L10 TiGa in P4/mmm, #123, biaxial ε_∥ = -2.4%, (001) plane; PET-MAD-S 1.6 (machine-learned potential); ΔE vs. the undeformed cell 12.01 meV atom⁻¹; average in-plane normal stress (+ tensile, − compressive) -5.558 GPa